When a bilayer of GaSe-type GaInS2 (S-Ga-In-S from the bottom) on GaSe-type GaInS2 (S-In-Ga-S from the bottom) with its upper layer shifted 5/12 of the cell's long diagonal from AbbA AccA stacking (sites lettered from the bottom, anions in capitals, AbbA BaaB is at 1/3) is calculated with r2SCAN+rVV10 (remark: not checked against measurements), the energy difference from the AbbA BaaB stacking is 9.11 meV per unit cell and the interlayer gap Δz between the interfacial atomic planes is 3.212 Å.